Crystal, Case, Method, Remark, Hafnium 4f7/2 ionisation energy referred to the adsorbate-free surface's vacuum level after calibration against a single measured line [eV]
"hydroxylated monoclinic HfO2(-111), with 2.3 terminal OH and 2.3 bridging OH per nm²", "surface Hf atom (bonded to 6 O, and to N of the adsorbate; 1.5 Å below the adsorbate-free surface's top heavy atom) beside intact adsorbed trimethyl(pyrrolidino)silane, coverage 0.76 per nm²", HSE06 ΔSCF on r2SCAN+rVV10 geometries, "its lab check passed, but had no case like this; its calibration, in a metal, may not carry over; less sure for a transition metal in a compound", 21.55